compound  system  theory  remark  apparent activation energy relative to the gas-phase reactant [eV]
the reaction Ru(cymene)(tmm)* → Ru(cyclo[C(CH(CH3)2)CHCHC(CH2)CHCH])(tmm)* + H* on Ru(0001) precovered with 5.0 H per nm²  1.59 nm² cell, cymene: p-cymene, tmm: trimethylenemethane  RPBE//rev-vdW-DF2  the search may have missed a lower arrangement of the layer; any barrier to entering the layer is left out  1.53
NH$_3$* → NH$_2$* + H* on Mo(321) precovered with 9.0 C/nm²  1.11 nm² surface supercell  optB88-vdW//rev-vdW-DF2  the same calculation in rev-vdW-DF2 missed its lab check on clean surfaces' barriers; the surface itself rearranges; the search may have missed a lower arrangement of the layer; may include a further rebuilding of the surface; any barrier to entering the layer is left out  -0.37